DFT results

crystal  space group  system  method  remark  result
gaseous ZrF4(NHMe2)  -  name: (dimethylamine)tetrafluorozirconium  r²SCAN-D4//ωB97X-D3(BJ)  not checked against measurements; the ion is at best metastable; a dipole-bound anion wouldn't show in this basis  adiabatic electron affinity -0.06 eV
o-HfO2 (Pca2₁, polar) with 3.12% of O sites vacant and uncompensated  -  stress-free, Hf32O62 cell  LDA  not checked against measurements  lattice constant a 5.182 Å; lattice constant b 4.974 Å; lattice constant c 4.977 Å
gaseous SiHMeCl2  -  name: dichloro(methyl)silane  CCSD(T)//ωB97X-D3(BJ)  not checked against measurements; the ion is at best metastable  anion vertical detachment energy 2.30 eV
amorphous In-Ga-Zn oxide (In:Ga:Zn = 2:1:1)  -  O atom (bonded to 1 In and 2 Ga; 2.74 Å from the defect) at interstitial H (charge -1; as a hydroxyl; nearest metals In at 2.6 Å, In at 2.6 Å, Ga at 2.6 Å, In at 3.0 Å and In at 3.1 Å)  LAK on r²SCAN geometries  such values missed their lab check; a learned potential made the glass; it may ionize in a larger cell; metals trap two of the electrons, and in HSE06 such forms are almost never as stable as charge +1; includes a lasting rearrangement of the glass  quadrupole coupling C_Q of ¹⁷O 4.64 MHz
gas-phase reaction CH2C(NH2)NH2 → CH2C(NH)NH2 + H  -  -  ωB97M-V//PBE0-D3(BJ)  -  reaction enthalpy at 298 K 361.5 kJ/mol
Si(111), with one F on each top Si atom  -  etch step (*Si)3Si• + CF4(g) → (*Si)3SiF + CF3(g) (the dangling bond taking F from CF4), 1.15 nm² cell  HSE06-D3(BJ)//r²SCAN+rVV10  not checked against measurements  adsorption energy before reaction (negative if bound) -0.12 eV; reaction energy (from the separated reactants to the separated products) -0.04 eV; reaction energy (from the separated reactants to the adsorbed products, before desorption) -0.15 eV; desorption energy of the gaseous product 0.11 eV
one Bi atom on free-standing graphene with a divacancy whose 4 rim atoms are replaced by N and O in turn  -  -  HSE06+rVV10 on r²SCAN+rVV10 geometries  the same calculation in r2SCAN+rVV10 missed its lab check; may not be converged  binding energy (at its deepest site, against the free atom, positive if bound) 0.38 eV; energy relative to an adatom on the pristine sheet (at its deepest site) -0.18 eV
aq. reaction producing CH3COOH + Si(OH)(SiH3)3 from CH3C(O)OOH + SiH(SiH3)3  -  undissociated molecules at 1 mol/L in pure water, no explicit solvent  r²SCAN-D4/SMD//B3LYP-D4  checked against only a few measurements  Gibbs energy of reaction at 25 °C -381.6 kJ/mol
monoclinic (P21/c) ZrO2 where La and Ge occupy 12.5% and 6.25% of the cation sites and compensating vacancies occupy 3.12% of the O sites  -  stress-free, one quasi-random Zr26La4Ge2O62 cell  LDA  not checked against measurements  shortest edge of the pseudocubic cell 5.159 Å; middle edge of the pseudocubic cell 5.213 Å; longest edge of the pseudocubic cell 5.240 Å
hexagonal Ba5Al5Pb  P-6m2  r2SCAN structure  r²SCAN+SOC  -  ballistic conductance per area (across the (0001) plane) 0.132 ×10¹⁵ S/m²; ballistic conductance per area (across the (10-10) plane) 0.150 ×10¹⁵ S/m²; ballistic conductance per area (across the (11-20) plane) 0.157 ×10¹⁵ S/m²; ballistic conductance per area (across the (10-11) plane) 0.162 ×10¹⁵ S/m²
TiN  Fm-3m  free-standing 0.75 nm thick (110) film, 5 atomic layers  RPBE on rescaled r²SCAN geometries  -  density of states at the Fermi level 0.536 states/(eV atom)
Ru_Al defect in the topmost plane of the Al-terminated (110) surface of Al3Ta  -  -  BEEF-vdW on rescaled rev-vdW-DF2 geometries  the same calculation in rev-vdW-DF2 missed its lab check on pure metals  substitution energy (Ru taken from solid Ru, Al returned to solid Al) 0.88 eV; segregation energy (from the like site 5.3 Å deep, negative if this site is favored) 0.19 eV
clean ruthenium (0001) surface  -  reaction [C2H5O]* + MoO2Cl2 → Cl* + [C2H5O]MoO2Cl at a full inhibitor layer of ethanol (bound by EtOH → C2H5O* + ½ H2; 5.7 per nm²), 1.57 nm² cell, gas at 10 Pa  transition-state theory on r²SCAN+rVV10  not checked against measurements; a higher saddle may lie on the way; a lower path may exist; from a constrained structure, not a true saddle; the adsorbed precursor is ionized, so this holds only at about one per cell; the top may be a constrained point on the way into the layer; with estimated vibrations  log10 of the net rate per site in s⁻¹, ignoring competing reactions (250 °C) 1.1; log10 of the net rate per site in s⁻¹, ignoring competing reactions (400 °C) 0.8; log10 of the net rate per site in s⁻¹, ignoring competing reactions (550 °C) 0.6
product complex (PC) for the ligand exchange MoOCl4(g) + Zn(C2H5)2(g) → MoO(C2H5)Cl3(g) + Zn(C2H5)Cl(g)  -  singlet  r²SCAN-D4//ωB97X-D3(BJ) (ωB97X-V for some structures)  not checked against measurements  enthalpy at 298 K relative to the separated reactants -141.8 kJ/mol
O vacancy with an extra NH near the interface between amorphous InGaZnO4 and its amorphous SiO2 overlayer (structural model 2)  -  1.2 Å into the amorphous InGaZnO4 from interface 1  HSE06  one site in one model; not checked against measurements  binding energy (positive if bound) relative to a free NH radical (charge +1 before and after) 3.57 eV; binding energy (positive if bound) relative to a free NH radical (charge 0 before and after) 5.23 eV
anatase TiO2 with 1 Sc for Ti and 1 interstitial H in 8 formula units  -  lowest arrangement found, stress-free, space group Cm, the ideal anatase cell's axes a ≤ b, single domain at 0 K and fixed strain  LDA  the same calculation in r2SCAN+rVV10 missed its lab check  mean static permittivity 38.9; static permittivity along a 49.2; static permittivity along b 44.4; static permittivity along c 23.2
reaction RhF6(g) + (CH3)3CNH2(g) → Rh(s) + CH3CCH(g) + HCN(g) + 6 HF(g)  -  -  r²SCAN+rVV10//rev-vdW-DF2  this method missed its lab check, putting depositions too far uphill  electronic reaction energy -1.34 eV; reaction free energy with each gas at 1 bar (200 °C) -6.02 eV; reaction free energy with each gas at 1 bar (300 °C) -6.91 eV; reaction free energy with each gas at 1 bar (400 °C) -7.80 eV
β-Si3N4(0001) bearing 6.0 NH2 groups and 6.0 NH groups per nm²  -  reaction N-SiH(NMe2)2* + H → N-SiH(NMe2)* + HNMe2 (ligand's removal by a hydrogen atom; following N-H* + SiH(NMe2)3 → N-SiH(NMe2)2* + HNMe2; the grafted Si is bonded to one NH of the surface), 1.50 nm² cell  HSE06-D3(BJ)//r²SCAN+rVV10 with a CCSD(T) cluster correction  not checked against measurements  adsorption energy before reaction (negative if bound) -0.05 eV; reaction energy (from the separated reactants to the separated products) 0.18 eV
product complex (PC) for the ligand exchange IrCl3(g) + Si2H6(g) → IrHCl2(g) + SiH3SiH2Cl(g)  -  triplet  ωB97X-D3(BJ)  -  entropy at 298 K and 1 bar relative to the separated reactants -161.4 J/(mol K); Ir-Si distance (additional bond between the two reactants) 2.96 Å; Ir-Si Mayer bond order (additional bond between the two reactants) 0.15; Ir-H distance (additional bond between the two reactants) 1.89 Å; Ir-H Mayer bond order (additional bond between the two reactants) 0.21; total Hirshfeld charge on the first reactant's atoms -0.22 e
adlayer of chd on Al-terminated RuAl(100)  -  1.61 nm² cell, chd: 1,3-cyclohexadiene  rev-vdW-DF2  a forced packing, past saturation  work function (5.6 per nm²) 4.54 eV; mean Bader charge per adsorbate (5.6 per nm²) -1.25 e
cubic ZrN  Fm-3m  Zn_{N} defect, rich limits set by the pure elements or spontaneous vacancies, ignoring other compounds  RPBE on r²SCAN geometries  not checked against measurements  solution energy (Zr-rich, Zn from bulk Zn) 3.30 eV; solution energy (N-rich, Zn from bulk Zn) 5.27 eV
bare Cu(111) versus methylated amorphous SiO2 (a model of SiOCH), with 2.8 Si-CH3 and 1.4 OH per nm²  -  initial uptake of HfCl4 after the inhibitor acetic acid (100 Pa; a full layer wherever it stays), precursor at 10 Pa  transition-state theory on rev-vdW-DF2//r²SCAN+rVV10 (no better than guessing on published processes)  this method missed its lab check on sticking probabilities; first steps on ideal surfaces, not a film's selectivity; one patch of a glass that a learned potential made; the slab may have a lower form; this approach missed its lab check on selectivity; uptake on Cu(111) is rough  log10 of the uptake rate on Cu(111) over that on SiOCH (150 °C) 8.0; log10 of the uptake rate on Cu(111) over that on SiOCH (250 °C) 6.2
gas-phase dissociative ionization e⁻ + InMe2(OSiH3) → InMe2⁺ + SiH3O + 2 e⁻  -  -  CCSD(T)//ωB97X-D3(BJ)  not checked against measurements  thermochemical threshold energy at 0 K 10.27 eV
NiF2(110)  -  reaction Ni(acac)* + F* + Hacac(g) → Ni(acac)2* + HF(g) at a top Ni atom (originally bonded to 5 F), 1.20 nm² cell  ωB97M-V//r²SCAN+rVV10  not checked against measurements; crowded by its periodic images  reaction energy of the ligand's uptake 0.19 eV